## the reaction SiBr3N(CH3)2* → SiBr2N(CH3)2* + Br* on Si-terminated ZrSi2(021) (axes c < a < b)
rev-vdW-DF2 results
Si-Br distance in the transition state (breaking bond): 2.46 Å
magnitude of the transition state's imaginary frequency (rigid slab): 75 cm-1
net Bader charge on the adsorbate in the transition state: -0.40 e
zero-point correction to the forward barrier: -0.02 eV

## surface decomposition of SiBr3N(CH3)2* to SiBr2N(CH3)2* + Br* on the Si termination of Mo5Si3(110)
rev-vdW-DF2 results
Si-Br distance in the transition state (breaking bond): 2.39 Å
magnitude of the transition state's imaginary frequency (rigid slab): 70 cm-1
net Bader charge on the adsorbate in the transition state: -0.15 e
zero-point correction to the forward barrier: -0.02 eV